First-principles data

| formula | space group | functional | result | lab value |
|---|---|---|---|---|
| AgGaGeSe4 | I-4, No. 82 | HSE06 hybrid DFT | calculated bandgap 2.22 eV | AgGaGeSe4 (tetragonal): band gap 2.27 eV |
| Tl4SnTe3 | R-3m, No. 166 | r2SCAN+rVV10 | ΔEf -0.28 eV atom⁻¹ | - |
| Li2ZrF6 | P-31m | DFT (PBE) | net spin moment 0.00 μ_B/atom | - |
| Li7Sn3Te3I7 | P4/mmm | r2SCAN+rVV10 | net spin moment 0.00 μ_B/atom | - |
| Si2H3ClF4 | R3m, No. 160 | r2SCAN+D4 | atomic volume 18.7 Å3/atom | - |
| Mn2SnS4 | Cmmm | r2SCAN meta-GGA | atomic volume 20.1 Å3/atom | - |
| CaCrF4 | I4/mcm, No. 140 | r2SCAN+U | ρ_calc 3.59 g cm⁻³; energy relative to the most stable decomposition products -18 meV/atom | - |
| Mg2CoWO6 | R3, No. 146 | r2SCAN+U | ΔEf -2.39 eV atom⁻¹ | - |